Al5Sb3Te3 [#25] | DD-r2SCANH with spin-orbit coupling | minimum direct energy gap less the fundamental gap with the dielectric-dependent hybrid DD-r²SCANH: 0.10 eV
LiCo3Ga4 [#47], (001) slab | r2SCAN meta-GGA | specific surface energy: 1.10 J/m^2
Sr2AgIn3 [P3m1] | r2SCAN meta-GGA | formation energy per atom: -0.49 eV/atom
ordered Mg0.25Zn0.75Te [#121] | G₀W₀@r2SCAN (with r2SCAN's spin-orbit coupling added) | computed minimum direct band gap (G0W0+SOC): 2.57 eV | computed G₀W₀+SOC gap difference Eg(direct) − Eg(fundamental): 0.00 eV